First-principles data

amorphous In-Ga oxide (In:Ga = 2:1), O atom (neighbours In at 2.16 Å (which has 5 O), In at 2.21 Å (6 O), In at 2.22 Å (6 O), In at 2.31 Å (5 O)), defect-free, quenched sample 3, 1 eV broadening, energy scale calibrated to ZnO's measured peak / r2SCAN with a full core hole (remark: such values missed their lab check; a learned potential made the glass) / photon energy at which the O K-edge absorption cross section first reaches 0.25 Mb: 531.58 eV / O K-edge absorption centroid position in the 528–548 eV window: 538.08 eV / location of the 1st of 3 maxima in the O K-edge absorption cross-section: 533.1 eV / O K-edge XAS peak position (peak 2 of 3): 538.0 eV / O K-edge XANES peak position (peak 3 of 3): 546.5 eV
cyclo[C(CH2)CHCHCHCH] surface species on rhodium (100) / r2SCAN+rVV10//rev-vdW-DF2 (remark: the same calculation in rev-vdW-DF2 missed its lab check on binding energies) / harmonic ΔG_ads at 200 °C, 10 Pa: -3.18 eV / harmonic ΔG_ads at 300 °C, 10 Pa: -2.89 eV / harmonic ΔG_ads at 400 °C, 10 Pa: -2.61 eV
gas-phase reaction SnH3Ph → SnH3 + Ph / a collision-limit estimate on ωB97M-V//PBE0-D3(BJ) (remark: not checked against measurements) / log10 of an upper bound on the high-pressure rate constant in s⁻¹ at 200 °C: -17.5 / log10 of an upper bound on the high-pressure rate constant in s⁻¹ at 300 °C: -11.3 / log10 of an upper bound on the high-pressure rate constant in s⁻¹ at 400 °C: -6.9
hexagonal indium nitride, interstitial Ag atom / DD-RSH-CAM (remark: a lower state may be missing; this method missed its lab check) / most positive thermodynamically stable charge state: 1 e / lower limit of the stable charge states: 0.00 e
bare TiN(100), one impact of a neutral 15 eV Ar atom, incident along the normal, on a line that passes 1.08 Å from N at the top and 1.12 Å from Ti 0.2 Å below the top, slab at 0 K / r2SCAN molecular dynamics (remark: not checked against measurements; one trajectory, not a mean) / number of substrate bonds left broken: 0.00
the reaction Al(EtCp)(CH3)* → Al(CH3)* + (EtCp)* on Al/Co-terminated CoAl(110) / harmonic transition-state theory on rev-vdW-DF2 (remark: this method missed its lab check on barriers; an adsorbate's ring lies on the surface, and has nearly left its metal) / log10 kf(200 °C) in s⁻¹: 7.7 / log10 kf(300 °C) in s⁻¹: 8.7 / log10 kf(400 °C) in s⁻¹: 9.4
C_O with added H near the a-Al2O3/a-InGaZn4O7 interface, depth in a-InGaZn4O7 = 1.9 Å, relative to interface 1 / hybrid DFT (HSE06) (remark: one site in one model; one charge is only metastable; the passivant doesn't stay bonded at the defect; includes a wider rearrangement of the stack; an unsure charge correction; this method missed its lab check) / +5/+4 trap level above the valence band edge of amorphous InGaZn4O7: 3.75 eV
alpha-AlF3 (01-12) slab with one surplus AlF3 formula unit on the surface, ligand transfer F* + GeCl4 → Cl* + GeFCl3, which hands Cl to the added Al atom (originally bonded to 5 F), A = 1.92 nm² per surface cell / r2SCAN+rVV10 (remark: this method missed its lab check on barriers; a higher saddle may lie on the way; a lower path may exist; the barrier may be largely the molecule's release from another site; the product has a lower form) / maximum energy climb along the path through desorption, from any state to a later one: 1.53 eV
(101)-oriented alpha-cristobalite SiO2 with 4.9 Q3 Si-OH surface sites per nm², loss peak (mostly the O-H stretch of hydrogen-bonded OH bonded to Si) in the infrared difference spectrum (after less before, reacting groups only, field normal to the surface, 20 cm-1 line width) of the step O-HfCl3* + HCOOH → O-HfCl2(O2CH)* + HCl (earlier: HfCl4 binds at O-H and loses Cl as HCl), A_cell = 1.6 nm² / r2SCAN+rVV10 (remark: such values missed their lab check in r2SCAN+rVV10; the product may have lower forms) / vibrational frequency in the harmonic approximation: 3635 cm-1
single Mo adatom on the Ta_0.75Ge_0.25 top layer of Ta(110) / RPBE (remark: not checked against measurements; a lower route may have been missed; a lower site may have been missed; the adatom is metastable, as it's lower once it enters or rearranges the surface; it may sink or react before it hops; probably depends on the cell's size; the clean slab's structure differs between functionals; the added element's arrangement is assumed) / lowest hopping diffusion barrier: 1.316 eV
Si3N4/Si(111) interface with a nearby nitrogen vacancy, layer: amorphous Si3N4, distance from interface 1: 4.5 Å, bonded atoms: 3 Si / hybrid DFT (HSE06) (remark: one site in one model; one charge is only metastable; this method missed its lab check; includes rebonding) / ΔQ = (Σ mi ΔR_i²)^½ between charge states 0 and -1: 9.5 amu^½ Å
Al2O3/As-terminated GaAs(001), As dangling bond (backed by two Ga and one Al) (charge -1; 0.7 Å into the GaAs from the interface; nearest its centre are As at 0.0 Å, Ga at 2.4 Å and Ga at 2.4 Å) in a stack / PBEsol on HSE06 geometries (remark: atoms' shifts narrowly missed their lab check; one small model of the interface) / defect-induced initial-state As 3d CLS of a single atom at 0.0 Å from the centre of the defect: -0.69 eV / mean initial-state Ga 2p core-level shift (CLS) in binding energy due to the defect for 2 atoms at 2.4 Å from its centre: -0.32 eV / defect-induced initial-state Al 2p CLS of a single atom at 2.7 Å from the centre of the defect: -0.31 eV / initial-state O 1s core-level shift (CLS) in binding energy due to the defect for a single atom at 3.0 Å from its centre (lower in value of 2 inequivalent sites there): -0.34 eV / initial-state O 1s core-electron binding energy shift (ΔCEBE) induced by the defect on one atom lying 3.0 Å from its centre, the higher in value of 2 classes at that radius: -0.16 eV / defect-induced initial-state Al 2p CLS of a single atom at 3.1 Å from the centre of the defect: -0.24 eV
amorphous In-Ga-Zn oxide (In:Ga:Zn = 5:1:6), O atom (bonded to 3 In; to 4 In without the defect; 3.64 Å from the defect) at an O vacancy (charge 0; the missing O was bonded to 3 In; nearest metals In at 1.5 Å, In at 2.2 Å, In at 2.6 Å, In at 3.5 Å and Zn at 3.5 Å) / DFT (r2SCAN) (remark: such values missed their lab check; a learned potential made the glass; includes a lasting rearrangement of the glass) / ¹⁷O quadrupole coupling constant (C_Q): 5.10 MHz / electric field gradient asymmetry parameter: 0.38
ruthenium dioxide [P4_2/mnm], Ar bound to the Ru vacancy, Ar coordinated by 6 O / DFT (r2SCAN) (remark: not checked against measurements; run without spin, though r2SCAN would give the crystal moments; the small cell strains the interstitial, raising its energy) / ZPE-uncorrected E_bind(Ar_i–vacancy) with attraction taken as positive: 5.03 eV / interstitial Ar–vacancy binding energy including zero-point energy (positive = attractive): 5.04 eV
glassy CaMgSi2O6, one He atom, at one cell's bottleneck, in a ring of 1 Ca, 2 Mg, 3 Si and 6 O atoms, centred 1.65 Å from the nearest atom of the undisturbed glass, closest contact He to Ca 2.12 Å, at the transition state / r2SCAN+rVV10 (remark: a learned potential made the glass; bonds of the glass change) / harmonic wavenumber ν̃ of the highest-frequency guest mode in a rigid glass matrix: 620 cm-1 / 2nd highest harmonic frequency of the guest (host atoms fixed): 460 cm-1
anatase-phase TiO2/SnO2 superlattice with (100) interfaces, repeating sequence of 2 then 1 cation planes, unstressed cell / HSE06 on r2SCAN+rVV10 geometries (remark: not checked against measurements) / energy relative to 0.667 anatase TiO2 + 0.333 rutile SnO2: 150.8 meV per formula unit
O dangling bond (backed by one Hf) with added H near the interface of amorphous HfO2 on monolayer WS2, depth in a-HfO2 = 2.0 Å, relative to interface 1 / HSE06+D3(BJ) (remark: one site in one model; shallow levels aren't counted; a lower structure may be missing) / most stable charge state from VBM to CBM of ML WS2: 0.00 e
amorphous In-Ga-O with In:Ga = 1:2, Ga atom (bonded to 5 O at 1.87 to 2.13 Å), sample 3, generated by quenching, no defect introduced / r2SCAN with semicore states (remark: such values missed their lab check; a learned potential made the glass) / ⁷¹Ga QCC (C_Q): -18.9 MHz
clean AlN(10-10) surface, ordered monolayer of the carboxylic acid C5H10O2 (R-COOH → RCOO* + H*, R = butyl, H* on a surface anion) / rev-vdW-DF2 (remark: this kind of calculation missed its lab check) / optimal packing density among 2.59, 3.24 and 4.32 (lowest energy per molecule): 2.59 molecules/nm²
P substituting for Al at the coincidence interface of Al-terminated θ-CuAl2(001) with Ti(0001), most stable site, one solute atom per 1.08 nm², matched at 3:15 surface cells, rotated by 15°, Ti strained by 0.1% and -3.6% / DFT (r2SCAN) (remark: an idealized interface, with no sites tried inside the Ti; the partner has distorted; the host has moments that may be an artifact; the interface was relaxed in a higher electronic state) / minimum P-Cu distance from the solute: 2.41 Å / minimum P-Ti distance from the solute: 2.44 Å / minimum P-Al distance from the solute: 2.53 Å / Voronoi cell volume of the P solute: 14.4 Å^3
Hf0.5Zr0.5O2 in the polar orthorhombic phase (space group Pca2_1, No. 29) with uncompensated V_O on 1.56% of O sites, (001) layer under equibiaxial strain of +2%, one Hf16Zr16O63 special quasi-random cell, domain-wall-free switching with interchange of spacer and polar sublayers / r2SCAN+rVV10 (remark: not checked against measurements) / reaction energy of polarization switching, E_final − E_initial, without dopant rearrangement: 9.9 meV per formula unit / spontaneous polarization Ps (half the switched charge along c): 46.7 μC/cm2
anatase TiO2(101), bare, reaction NH3 → NH2* + H* (dissociative adsorption), lateral cell size 1.16 nm² / HSE06-D3(BJ)//r2SCAN+rVV10 / computed pre-reaction bandgap of the thin slab with surface states included: 4.04 eV / pre-reaction HOMO level of the slab relative to E_vac: -8.58 eV / E_LUMO − E_vac of the slab before reaction: -4.55 eV / computed band gap of the thin slab at the transition state (surface states included): 3.31 eV / computed thin-slab band gap including surface states with the products adsorbed: 3.04 eV
amorphous MgSiO3, reaction Si-O + H2 → Si-H + H-O of one molecule with one Si-O bond, at one 1.68 Å bond picked as typical, with the attacked Si bonded to 4 O, and the leaving O to 2 Si and 1 Mg at angles of 90° and 154° to the bond / rev-vdW-DF2 on r2SCAN+rVV10 geometries (remark: the same calculation in r2SCAN+rVV10 missed its lab check on reaction energies; a learned potential made the glass; other bonds change too; the search is unsure in glasses with a metal) / product-state energy with the free molecule plus empty glass as the zero of energy (negative = more stable): 1.55 eV
interstitial C near the interface of SiO2 on 4H-SiC(11-20), 0.7 Å into the 4H-SiC from interface 2, bonded to 1 C + 3 Si at charge +2, bonded to 1 C + 3 Si at charge -2 / hybrid DFT (HSE06) (remark: one site in one model; its depth differs with its charge; this method missed its lab check) / C-13 Fermi contact hyperfine constant A_iso of the most spin-polarized atom, charge state +1: 86.9 MHz
IrSi [Pnma], Ge migration by the interstitial mechanism, axes b < a < c / DFT (r2SCAN) (remark: not checked against measurements; a lower, disordered structure isn't counted) / energy barrier for migration parallel to [010]: 1.06 eV / migration energy in the (100) plane: 1.61 eV / activation energy for migration in three dimensions: 1.75 eV / dissolution energy of Ge at the rate-limiting saddle point (reference: bulk germanium): 3.49 eV / relative energy of the true interstitial configuration, referenced to the most stable configuration with the atom on a host site: 0.71 eV / migration barrier for purely interstitial diffusion, without occupying a host lattice site: 1.27 eV
W [Pm-3n], interstitial Br, under 1 bar of Br2, if no compound forms / r2SCAN+rVV10 on rescaled r2SCAN geometries (remark: not checked against measurements) / log10 of the bromine solubility (atoms per host atom) at 100 °C: -128.4 / log10 of the bromine solubility (atoms per host atom) at 400 °C: -73.6 / log10 of the bromine solubility (atoms per host atom) at 800 °C: -48.1
ZrSiO4 [I41/amd], vacancy of Si, net spin 0 μB at charge -2 and 1 μB at charge -3, in a metastable form at charge -3 / HISS (remark: one charge is never the lowest (negative U); such values missed their lab check) / luminescence band width at 0 K for capture of a hole by the defect with charge -3: 0.55 eV
Al0.75Sc0.25N:Mg,Si (2.08 and 2.08 cat%, respectively), layered hexagonal structure with the layers fixed flat, fully relaxed, single Al34Sc12SiMgN48 SQS / r2SCAN+rVV10 / effective coordination of Al atoms: 4.6 / average bond length lav of Al: 1.969 Å / effective coordination of Sc atoms: 4.9 / average bond length lav of Sc: 2.102 Å / effective coordination of Mg atoms: 4.6 / average bond length lav of Mg: 2.073 Å
Si–H cleavage through H3PO4-assisted water attack on Si(OH)3-H in aqueous solution, with 3 extra explicit water molecules and 1 M etchant, via an associative route / r2SCAN-D4/SMD//B3LYP-D4 (remark: this method missed its lab check) / maximum Gibbs energy rise from the reactants or any minimum to a later transition state at 25 °C: 79.9 kJ/mol / log10 of the Eyring rate constant per bond (s⁻¹) at 25 °C and 1 M etchant: -1.2
single tungsten adatom on titanium (0001) subjected to 1.5% in-plane biaxial compression / transition-state theory on RPBE with PBEsol's prefactor (remark: not checked against measurements; functionals disagree on its spin; only a scale, as the barrier is under 3 kT) / adatom hop rate per path along the easy diffusion direction at 400 °C: 1.4e+11 s⁻¹
amorphous In-Ga-O with In:Ga = 1:1, O atom (bonded to 2 In and 1 Ga; 3.00 Å from the defect) at interstitial H (charge +1; as a hydroxyl; nearest metals In at 2.4 Å, Ga at 2.4 Å, Ga at 2.5 Å, In at 2.6 Å and In at 3.8 Å) / HSE06 on r2SCAN geometries (remark: such values missed their lab check; a learned potential made the glass) / ¹⁷O quadrupole coupling constant (C_Q): 4.95 MHz
gaseous TaH4, name: tantalum tetrahydride / G0W0@ωB97X-D3(BJ)//ωB97X-D3(BJ) (remark: not checked against measurements) / binding energy of the occupied level numbered 1 from the HOMO, degenerate sets counted once: 7.7 eV / binding energy of the occupied level numbered 2 from the HOMO, degenerate sets counted once: 11.4 eV / binding energy of the occupied level numbered 3 from the HOMO, degenerate sets counted once: 11.7 eV / binding energy of the occupied level numbered 4 from the HOMO, degenerate sets counted once: 13.0 eV